Computed values

When MgSc4InC2 (P-6m2) is calculated with GGA-PBEsol, the formation energy per atom is -0.5 eV atom⁻¹.

When SnWSSe3 (Pm) is calculated with r2SCAN+rVV10, the formation energy per atom is -0.4 eV atom⁻¹.

We ran HSE on Lu2SbO2 (I4/mmm) (remark: doubtful: it includes the strain energy of another functional's geometry) and found that its formation energy per atom is -2.8 eV atom⁻¹.

When Fe4Co2PtNi3 (Amm2) is calculated with PET-OMat-S (machine-learned potential), the formation energy per atom is -0.1 eV atom⁻¹.

We ran optPBE-vdW on intermetallic Y3Cu2In3 (P-62m) (remark: doubtful: it includes the strain energy of another functional's geometry) and found that its formation energy per atom is -0.4 eV atom⁻¹.

When intermetallic CoSn8 (P-62m) is calculated with PET-OMat-S (machine-learned potential), the formation energy per atom is 0.0 eV atom⁻¹.

We ran PET-OMat-S (machine-learned potential) on Cr3Co4Sn2 (P-3m1) (remark: not the ground state) and found that its formation energy per atom is 0.1 eV atom⁻¹.

We ran WC on Ba4As2S (Fd-3m) (remark: doubtful: it includes the strain energy of another functional's geometry) and found that its formation energy per atom is -1.3 eV atom⁻¹.

We ran vdW-DF2 on intermetallic SrGa6 (Pm-3m) and found that its formation energy per atom is 0.1 eV atom⁻¹.

When intermetallic Pb9SnBi2 (P4/mmm) is calculated with PET-OMat-S (machine-learned potential), the formation energy per atom is 0.0 eV atom⁻¹.

We ran r2SCAN+D4 on C4H4Cl2 (P-1) (remark: doubtful: it includes the strain energy of another functional's geometry) and found that its formation energy per atom is -0.1 eV atom⁻¹.

When AlTeS (P21/c) is calculated with GGA-PBEsol, the formation energy per atom is -0.6 eV atom⁻¹.

When UCu2 (Cmcm) is calculated with HSE (remark: doubtful), the formation energy per atom is 0.0 eV atom⁻¹.

When H2CdF4 (C2/m) is calculated with PBEsol+D3 (remark: doubtful: it includes the strain energy of another functional's geometry), the formation energy per atom is -1.9 eV atom⁻¹.

When MgHgZn3S5 (Imm2) is calculated with PET-MAD-S 1.6 (machine-learned potential), the formation energy per atom is -1.0 eV atom⁻¹.

When C6H12N4O8Ge (P-1) is calculated with r2SCAN+D3(BJ), the formation energy per atom is -0.4 eV atom⁻¹.

When Ni2Cu4SnBi7 (Pm) is calculated with mBEEF (remark: doubtful: it includes the strain energy of another functional's geometry), the formation energy per atom is 0.1 eV atom⁻¹.

When Ta2CrAg (P4/mmm) is calculated with AM05 (remark: doubtful: it includes the strain energy of another functional's geometry), the formation energy per atom is 0.2 eV atom⁻¹.

When the potassium tantalum bromide K2TaBr6 (Fm-3m) is calculated with HSE, the formation energy per atom is -1.4 eV atom⁻¹.

When ErSBr (Pmmn) is calculated with PET-OMat-S+D3(BJ) (machine-learned potential), the formation energy per atom is -2.2 eV atom⁻¹.

When the magnesium ruthenium iron oxide Mg2RuFeO6 (R3) (R3-type order, 54% pairs of dissimilar atoms) is calculated with GGA-PBEsol (remark: doubtful), the formation energy per atom is -1.7 eV atom⁻¹.

When MgZrAu (P-62m) is calculated with HSE, the formation energy per atom is -0.4 eV atom⁻¹.

When intermetallic Nb7Ru (Im-3m) is calculated with MACE-MPA-0 (machine-learned potential), the formation energy per atom is -0.1 eV atom⁻¹.

When intermetallic Mn2Fe5In (I4/mmm) is calculated with optB88-vdW (remark: doubtful: it includes the strain energy of another functional's geometry), the formation energy per atom is 0.2 eV atom⁻¹.